DFT (r2SCAN) predicts that Zr6P2O (space group C2/m) has a C11 of 195 GPa, a C12 of 117 GPa, a C13 of 97.4 GPa, a C22 of 228 GPa, a C23 of 120 GPa and a C33 of 240 GPa. DFT (r2SCAN) gives monoclinic Ti2Ta4Al3C3 (space group C2/c, No. 15) a C11 of 365 GPa, a C12 of 98.8 GPa, a C13 of 106 GPa, a C22 of 365 GPa, a C23 of 107 GPa and a C33 of 322 GPa. DFT (r2SCAN) predicts that monoclinic HfZrTiNi2Pd2As4 (space group Pm, No. 6) has a C44 of 71.2 GPa, a C55 of 62.0 GPa, a C66 of 73.1 GPa, a C15 of -3.8 GPa, a C25 of 3.1 GPa and a C35 of -9.0 GPa. DFT (r2SCAN) predicts that tetragonal Ti3Mo2Pd (space group P4/mmm, No. 123) has a C11 of 241 GPa, a C12 of 154 GPa, a C13 of 128 GPa, a C33 of 276 GPa, a C44 of 15.3 GPa and a C66 of 36.7 GPa. r2SCAN+U gives rhombohedral Mg2CoF6 (space group R3, No. 146) a C15 of 1.5 GPa. r2SCAN+U predicts that monoclinic BaV2(P2O7)2 (space group C2/c, No. 15) has a C46 of 11.4 GPa. DFT (r2SCAN) predicts that tetragonal GdRh2Si2 (space group I4/mmm, No. 139) has a C11 of 280 GPa, a C12 of 123 GPa, a C13 of 98.6 GPa, a C33 of 263 GPa, a C44 of 102 GPa and a C66 of 135 GPa. DFT (r2SCAN) gives orthorhombic YCuAu (space group Cmcm, No. 63) a C11 of 118 GPa, a C12 of 62.5 GPa, a C13 of 68.8 GPa, a C22 of 182 GPa, a C23 of 77.1 GPa and a C33 of 127 GPa. DFT (r2SCAN) predicts that monoclinic Cu2Al2SeS3 (space group C2, No. 5) has a C44 of 48.5 GPa, a C55 of 32.4 GPa, a C66 of 50.5 GPa, a C15 of -12.3 GPa, a C25 of 1.3 GPa and a C35 of 14.9 GPa. DFT (r2SCAN) predicts that cubic Ta6InSb (space group Pm-3, No. 200) has a C11 of 309 GPa, a C12 of 130 GPa and a C44 of 24.5 GPa. DFT (r2SCAN) predicts that orthorhombic La2PdAgZn4 (space group Amm2, No. 38) has a C44 of 11.0 GPa, a C55 of 27.4 GPa and a C66 of 40.9 GPa. r2SCAN+rVV10 predicts that tetragonal NbP2Se8 (space group P-4n2, No. 118) has a C11 of 41.1 GPa, a C12 of 11.8 GPa, a C13 of 7.9 GPa, a C33 of 19.8 GPa, a C44 of 1.5 GPa and a C66 of 9.6 GPa. DFT (r2SCAN) gives monoclinic PdPtIn (space group C2/m, No. 12) a C46 of 2.0 GPa. DFT (r2SCAN) predicts that tetragonal In2WO6 (space group P4_2/mnm, No. 136) has a C11 of 242 GPa, a C12 of 176 GPa, a C13 of 138 GPa, a C33 of 390 GPa, a C44 of 71.9 GPa and a C66 of 167 GPa. DFT (r2SCAN) gives monoclinic La2Co2Sn (space group C2/c, No. 15) a C11 of 88.9 GPa, a C12 of 38.7 GPa, a C13 of 36.3 GPa, a C22 of 93.1 GPa, a C23 of 45.7 GPa and a C33 of 110 GPa. DFT (r2SCAN) gives Be2GeSiN4 (space group I-4) a C16 of -1.4 GPa. r2SCAN+U+rVV10 predicts that NiAl2Cl8 (space group C2/c) has a C11 of 28.9 GPa, a C12 of 10.1 GPa, a C13 of 12.2 GPa, a C22 of 14.4 GPa, a C23 of 6.1 GPa and a C33 of 30.1 GPa. r2SCAN+rVV10 predicts that triclinic C17H21N (space group P-1, No. 2) has a C11 of 16.9 GPa, a C12 of 9.3 GPa, a C13 of 6.0 GPa, a C22 of 18.5 GPa, a C23 of 4.5 GPa and a C33 of 26.0 GPa. r2SCAN+U gives monoclinic BaCoF4 (space group Cc, No. 9) a C11 of 145 GPa, a C12 of 40.3 GPa, a C13 of 66.7 GPa, a C22 of 73.7 GPa, a C23 of 36.0 GPa and a C33 of 85.8 GPa. DFT (r2SCAN) predicts that tetragonal La2Cu3ZnGe4 (space group P-4m2, No. 115) has a C11 of 159 GPa, a C12 of 55.5 GPa, a C13 of 75.1 GPa, a C33 of 144 GPa, a C44 of 61.3 GPa and a C66 of 50.6 GPa. DFT (r2SCAN) gives trigonal Ba2Mg12Si7 (space group P-3, No. 147) a C11 of 116 GPa, a C12 of 26.9 GPa, a C13 of 20.7 GPa, a C33 of 109 GPa, a C44 of 40.4 GPa and a C14 of -1.1 GPa. DFT (r2SCAN) gives NaS2 (space group I-42d) a C11 of 37.6 GPa, a C12 of 17.0 GPa, a C13 of 15.6 GPa, a C33 of 33.4 GPa, a C44 of 9.0 GPa and a C66 of 10.3 GPa. r2SCAN+U gives BaZnCo2F8 (space group P-1) a C45 of 6.2 GPa, a C46 of 2.3 GPa and a C56 of 6.4 GPa. r2SCAN+rVV10 gives BiIn3Te6 (space group P21/m) a C11 of 46.2 GPa, a C12 of 14.9 GPa, a C13 of 12.5 GPa, a C22 of 80.3 GPa, a C23 of 17.7 GPa and a C33 of 29.8 GPa.